Calculated properties

1. BaLa3Cr4O12 (space group Pm): r2SCAN net moment 0.00 μB/atom
2. Ca2InSb (space group Amm2): PET-OMAD-S (machine-learned potential) energy of formation -0.72 eV/atom
3. Mg2GeSiN4 (space group Pc), uniaxial strain ε = -1.5% along [001]: PBE energy relative to the unstrained cell 1.818 meV/atom, uniaxial stress, positive in tension -3.273 GPa
4. TlMn3VO6 (space group Cm): r2SCAN largest spin moment on one atom 4.430 μB
5. Ti3MoN2 (space group C2): PBE density of states within about 0.4 eV of the Fermi level 0.679 states/eV per atom
6. CoNiGe2 (space group Pmc21): r2SCAN density of states within about 0.2 eV of the Fermi level 0.275 states/eV per atom
7. GaAlN2 (space group R3m): r2SCAN lowest optical phonon at the zone centre (negative if imaginary) 186.1 cm⁻¹
8. EuCo2NiSn2 (space group P-62m): PBE+U largest spin moment on one atom 6.710 μB